DFT results

Cu2MgGeTe4 in I-42m
functional: strained cells' levels (r2SCAN, without spin-orbit coupling)
CBM deformation potential E$_{def}$: 3.3 eV

InSe2 in P21/c
functional: strained cells' levels (r2SCAN, without spin-orbit coupling)
CBM deformation potential E$_{def}$: 2.9 eV

Na$_3$TeF in Pm$\bar{3}$m, temperature: 900, bands: hse06, carriers: electrons, doping: 19
functional: strained cells' levels (r2SCAN, without spin-orbit coupling)
CBM deformation potential E$_{def}$: 4.5 eV

MgCd$_2$ZnTe$_4$ in I$\bar{4}$
functional: strained cells' levels (r2SCAN, without spin-orbit coupling)
CBM deformation potential E$_{def}$: 5.1 eV

K2SnO3 in Pnma
functional: strained cells' levels (r2SCAN, without spin-orbit coupling)
CBM deformation potential E$_{def}$: 2.0 eV

Al$_2$SnTe in I$\bar{4}$2d
functional: strained cells' levels (r2SCAN, without spin-orbit coupling)
CBM deformation potential E$_{def}$: 2.2 eV

HgCd$_7$Te$_8$ in F$\bar{4}$3m
functional: strained cells' levels (r2SCAN, without spin-orbit coupling)
CBM deformation potential E$_{def}$: 5.0 eV

CdBe$_2$Se$_3$ in Cmc2$_1$, temperature: 900, bands: hse06, carriers: electrons, doping: 19
functional: strained cells' levels (r2SCAN, without spin-orbit coupling)
CBM deformation potential E$_{def}$: 5.0 eV